First-principles data

4H-SiC (P63mc), C–Mg defect pair (C_Si–Mg_Si), 4H polytype, charge +1, spin 3/2, on the hexagonal site of Si and the quasi-cubic site of Si, about Cs symmetry, nucleus: C with 3 Si at 1.85 to 1.87 Å, with the most spin by PBEsol on HSE06 geometries => isotropic HFCC for ¹³C 28.5 MHz, ¹³C anisotropic hyperfine parameter b (A∥ = a + 2b) 17.1 MHz, integrated spin magnetization in the atom's Voronoi volume 0.642 electrons
low-density a-InGaZnO4 model with ρ = 5.24 g·cm⁻³, O atom (bonded to 2 In and 1 Zn; 3.50 Å from the defect) at interstitial H (charge +1; as a hydroxyl; nearest metals Zn at 2.4 Å, Zn at 2.4 Å, Zn at 2.7 Å, In at 2.8 Å and Ga at 2.9 Å) by r2SCAN (remark: such values missed their lab check; a learned potential made the glass; includes a lasting rearrangement of the glass) => electric quadrupole coupling constant C_Q of the O-17 nucleus 6.27 MHz, asymmetry parameter η of the electric field gradient tensor 0.54
beta-Ga2O3 (C2/m), Nb on Ga's site, octahedral Ga site, charge +1, 1 unpaired electron by HSE06 => interatomic distance r between Nb and its 5th–6th closest O atoms 2.14 Å, Nb–O stretching force constant for the 5th to 6th nearest O atoms 4.3 eV/Å²
bare Ge(100) p(2×2) surface with tilted dimers, surface Ge atom (bonded to 3 Ge, and to N of the adsorbate; 0.7 Å below the adsorbate-free surface's top heavy atom; one of 2 alike) beside the adsorbed product of the step N2H4 → NHNH2* + H* (N2H4 dissociates at a bond to H), coverage = 0.78/nm2 by r2SCAN ΔSCF on r2SCAN+rVV10 geometries (remark: a 3p hole stands in for the 3d one; the product may have lower forms) => binding energy Eb of the germanium 3d5/2 level with respect to the vacuum level of the surface without adsorbates (calibrated to one measured line) 34.22 eV, Ge 3d5/2 binding energy shift relative to the substrate peak 0.42 eV, initial-state contribution to the substrate-referenced germanium 3d5/2 binding-energy shift 0.27 eV, final-state contribution to the Ge 3d5/2 core-level shift relative to the substrate peak 0.15 eV
gaseous Ta(NMe2)4, name: tetrakis(dimethylamido)tantalum by binary-encounter-Bethe (BEB) theory on G0W0 levels//ωB97X-D3(BJ) (remark: not checked against measurements) => total electron-impact ionization cross section at 50 eV 40.8 Å², total electron-impact ionization cross section at 70 eV 42.6 Å², total electron-impact ionization cross section at 100 eV 41.1 Å², total electron-impact ionization cross section at 200 eV 32.3 Å², total electron-impact ionization cross section at 500 eV 18.8 Å², total electron-impact ionization cross section at 1000 eV 11.3 Å²
Cr_i in a-SiCN:H ([H] = 39 at.%), Fermi level at the middle of the band gap by PBEsol on r2SCAN geometries (remark: not checked against measurements; the glass is a bond-switching model; no lower charge was tried) => lowest-energy charge state 0.00 e
amorphous SiOₓ with x = 1.75 (modelled as Si40O70), reaction Si-Si + H2 → Si-H + H-Si of one molecule with one Si-Si bond, at one 2.33 Å bond picked for a low transition state and as typical, with the attacked Si bonded to 3 O and 1 Si, and the leaving Si to 2 O and 2 Si at angles of 103°, 113° and 114° to the bond by r2SCAN+rVV10 (remark: not checked against measurements; the glass is a bond-switching model) => energy of the pre-reaction complex relative to the gas-phase molecule and the bare glass -0.10 eV
amorphous mixed oxide of indium, gallium and zinc in the atomic proportions 3:1:1, O atom (bonded to 3 In; 3.28 Å from the defect) at an O vacancy (charge 0; the missing O was bonded to 2 In and 1 Ga; nearest metals In at 1.6 Å, Ga at 1.7 Å, In at 2.2 Å, In at 3.1 Å and Zn at 3.5 Å) by HSE06 on r2SCAN geometries (remark: such values missed their lab check; a learned potential made the glass) => electric quadrupole coupling constant C_Q of the O-17 nucleus 4.54 MHz